First-principles data

Within EAM (force field), a (111)-oriented surface of L12 Fe$_3$Ni (#221) (8.1 Å thin film) is found to have a specific surface energy of 1.40 J/m².
Within DFT-r2SCAN, Ca$_3$La$_3$CdPb (#166) is found to have a formation enthalpy of -0.27 eV/atom.
FeCoNi (#107) was studied in SevenNet-0 (machine-learned potential) (remark: doubtful: it relaxed to a cell whose proportions differ from the given one's by over 8%), where its volume per atom equals 10.9 Å^3/atom.
K$_3$AgCr$_2$O$_8$ (#164) was studied in MACE-MPA-0 (machine-learned potential), where its volume per atom equals 17.1 Å^3/atom.
Within PET-OMAD-S+D3(BJ) (machine-learned potential), Hf$_2$ZrS$_4$TeSe (#8) is found to have a volume per atom of 22.2 Å^3/atom.
Mn$_3$Fe$_3$SbP$_2$ (#174) was studied in revTPSS (remark: doubtful: it includes the strain energy of another functional's geometry), where its formation energy referenced to the P-62m phases of MnFeP and MnFeSb equals -24.95 meV/atom.
Within MACE-MPA-0 (machine-learned potential), the (110) surface of FeCoPd2 (Pmmm) (8.8 Å film) is found to have a specific surface energy of 1.59 J/m².
A (010)-oriented surface of AlBN$_2$ (#26) (5.0 Å thin film) was studied in TPSS, where its theoretical min. direct gap equals 1.992 eV.
Pd4Se5S3 (R3) was studied in DFT-PBE, where its formation enthalpy equals -0.22 eV/atom.
Within DFT-r2SCAN, CoAgAl$_2$ (#123) is found to have a volume per atom of 13.8 Å^3/atom.
A neutral Te-on-Zn antisite (site 1 of 3) in HgZn3Te4 (P3m1) (32-atom cell, from the pure elements) was studied in PBE+D3, where its ΔE$_f$ equals 2.33 eV.
A sheet of ReCrO6 was studied in RPBE, where its net spin moment equals 0.03 μB/atom.